DFT results

According to transition-state theory on r2SCAN+rVV10, a single Bi atom adsorbed on monolayer MoS$_{2}$ (remark: this method missed its lab check on barriers; only a scale, as the barrier is under 3 kT) has a single-path hopping rate in the most favourable direction at 25 °C of 2e+11 s⁻¹, a single-path hopping rate in the most favourable direction at 100 °C of 2.4e+11 s⁻¹, a single-path hopping rate in the most favourable direction at 250 °C of 3e+11 s⁻¹ and a single-path hopping rate in the most favourable direction at 400 °C of 3.4e+11 s⁻¹.

At the transition-state theory on rev-vdW-DF2 level, an Al monomer on the bare TiN(111) surface with Ti termination (remark: the same calculation in r2SCAN+rVV10 missed its lab check on barriers; the program warned about an electronic state) shows a single-path hopping rate in the most favourable direction at 25 °C of 3.9e+09 s⁻¹, a single-path hopping rate in the most favourable direction at 100 °C of 1.6e+10 s⁻¹, a single-path hopping rate in the most favourable direction at 250 °C of 7.7e+10 s⁻¹ and a single-path hopping rate in the most favourable direction at 400 °C of 1.9e+11 s⁻¹.

According to transition-state theory on PBEsol with r2SCAN+rVV10's prefactor, one W adatom on the Ta(110) surface biaxially compressed by 1.5% (remark: not checked against measurements) has a single-path hopping rate in the most favourable direction at 25 °C of 0.79 s⁻¹, a single-path hopping rate in the most favourable direction at 100 °C of 250 s⁻¹, a single-path hopping rate in the most favourable direction at 250 °C of 180000 s⁻¹ and a single-path hopping rate in the most favourable direction at 400 °C of 6.7e+06 s⁻¹.

At the transition-state theory on PBEsol with r2SCAN+rVV10's prefactor level, an individual Ir atom on the (0001) surface of Ru (remark: the same calculation in r2SCAN+rVV10 missed its lab check on barriers) shows a single-path hopping rate in the most favourable direction at 25 °C of 1200 s⁻¹, a single-path hopping rate in the most favourable direction at 100 °C of 90000 s⁻¹, a single-path hopping rate in the most favourable direction at 250 °C of 1.2e+07 s⁻¹ and a single-path hopping rate in the most favourable direction at 400 °C of 1.9e+08 s⁻¹.

According to transition-state theory on RPBE with r2SCAN+rVV10's prefactor, a single Ir adatom on Cu(100) (remark: the same calculation in r2SCAN+rVV10 missed its lab check on barriers) has a single-path hopping rate in the most favourable direction at 25 °C of 7e-07 s⁻¹, a single-path hopping rate in the most favourable direction at 100 °C of 0.0039 s⁻¹, a single-path hopping rate in the most favourable direction at 250 °C of 73 s⁻¹ and a single-path hopping rate in the most favourable direction at 400 °C of 17000 s⁻¹.

At the transition-state theory on RPBE level, an isolated Cu adatom on Co(0001) under 1.5% biaxial tensile strain (remark: not checked against measurements; only a scale, as the barrier is under 3 kT) shows a single-path hopping rate in the most favourable direction at 25 °C of 1.3e+11 s⁻¹, a single-path hopping rate in the most favourable direction at 100 °C of 2.2e+11 s⁻¹, a single-path hopping rate in the most favourable direction at 250 °C of 4e+11 s⁻¹ and a single-path hopping rate in the most favourable direction at 400 °C of 5.5e+11 s⁻¹.

According to transition-state theory on PBEsol with r2SCAN+rVV10's prefactor, an isolated Mo adatom on Mo(110) with in-surface Pd at a concentration of 1/4 ML (remark: not checked against measurements; the added element's arrangement is assumed) has a single-path hopping rate in the most favourable direction at 25 °C of 1.9e-08 s⁻¹, a single-path hopping rate in the most favourable direction at 100 °C of 0.00023 s⁻¹, a single-path hopping rate in the most favourable direction at 250 °C of 9.9 s⁻¹ and a single-path hopping rate in the most favourable direction at 400 °C of 3700 s⁻¹.

At the transition-state theory on PBEsol with r2SCAN+rVV10's prefactor level, an isolated Ni adatom on graphene (remark: the same calculation in r2SCAN+rVV10 missed its lab check on barriers) shows a single-path hopping rate in the most favourable direction at 25 °C of 2.2e+06 s⁻¹, a single-path hopping rate in the most favourable direction at 100 °C of 4e+07 s⁻¹, a single-path hopping rate in the most favourable direction at 250 °C of 1.1e+09 s⁻¹ and a single-path hopping rate in the most favourable direction at 400 °C of 6.7e+09 s⁻¹.

At the transition-state theory on PBEsol level, an adsorbed Ni monomer on fully H-capped Si(111) (one H per topmost Si) (remark: the same calculation in r2SCAN+rVV10 missed its lab check on barriers; the adatom is metastable, as it's lower once it enters or rearranges the surface; it lies within the top layers, so is no ordinary adatom; the prefactor is assumed, and may be tenfold off) shows a single-path hopping rate in the most favourable direction at 25 °C of 2.7e+11 s⁻¹.

At the transition-state theory on HSE06//r2SCAN+rVV10 with r2SCAN+rVV10's prefactor level, a single Mo atom adsorbed on monolayer WSe$_{2}$ (remark: the same calculation in r2SCAN+rVV10 missed its lab check on barriers; only a scale, as the barrier is under 3 kT) shows a single-path hopping rate in the most favourable direction at 25 °C of 4.9e+11 s⁻¹, a single-path hopping rate in the most favourable direction at 100 °C of 6.1e+11 s⁻¹, a single-path hopping rate in the most favourable direction at 250 °C of 7.8e+11 s⁻¹ and a single-path hopping rate in the most favourable direction at 400 °C of 9e+11 s⁻¹.

According to transition-state theory on PBEsol with r2SCAN+rVV10's prefactor, an adsorbed Ru monomer on a pseudomorphic Pd double layer on W(110) (remark: not checked against measurements; the adatom is metastable, as it's lower once it enters or rearranges the surface; the added element's arrangement is assumed) has a single-path hopping rate in the most favourable direction at 25 °C of 0.022 s⁻¹, a single-path hopping rate in the most favourable direction at 100 °C of 16 s⁻¹, a single-path hopping rate in the most favourable direction at 250 °C of 28000 s⁻¹ and a single-path hopping rate in the most favourable direction at 400 °C of 1.8e+06 s⁻¹.

According to transition-state theory on r2SCAN+rVV10, a lone Mn adatom on an octahedrally coordinated (1T) HfS$_{2}$ monolayer (remark: this method missed its lab check on barriers; may depend on the cell and k-mesh) has a single-path hopping rate in the most favourable direction at 25 °C of 190 s⁻¹, a single-path hopping rate in the most favourable direction at 100 °C of 23000 s⁻¹, a single-path hopping rate in the most favourable direction at 250 °C of 5.3e+06 s⁻¹ and a single-path hopping rate in the most favourable direction at 400 °C of 1.1e+08 s⁻¹.